Calculated properties

a free-standing (101) film of 6 cation layers cut from anatase (I41/amd) TiO2 (2×1 cell, bare, doped with 1 Hf for Ti per 39 Å² cell, dopants in the second cation layer) was studied in PBEsol on r²SCAN+rVV10 geometries (remark: the same calculation in r2SCAN+rVV10 missed its lab check), where its segregation energy from the film's middle (negative if favorable) equals -0.042 eV per Hf.

an unsupported (1̄11) nanosheet comprising 6 cationic layers of m-ZrO₂ (P21/c) (bare, 1 Hf_Zr per 44 Å² cell, dopants in the second cation layer) was studied in one-shot HSE06 on r²SCAN+rVV10 orbitals and geometries (remark: the same calculation in r2SCAN+rVV10 missed its lab check), where its segregation energy from the film's middle (negative if favorable) equals 0.006 eV per Hf.